Calculated properties

gas-phase dissociative ionization e⁻ + YCp2 → YCp + Cp⁺ + 2 e⁻; B2GP-PLYP-D3(BJ)//ωB97X-D3(BJ) (remark: not checked against measurements; a ground state's spin is unsure); thermochemical threshold energy at 0 K 12.44 eV